(1 1 0) CaNiGa2 surface (space group Cmcm), 7.4 Å film by vdW-DF (remark: doubtful) => density of states within about 0.2 eV of the Fermi energy 0.435 states/eV per atom